Simulation summary

compound  space group  system  method  calculated E$_{gap}$ [eV]
Mg$_3$La$_3$Ir$_2$Au  P$\bar{6}$2m, no. 189  (10$\bar{1}$0) surface, 19.6 Å film  HISS  0.00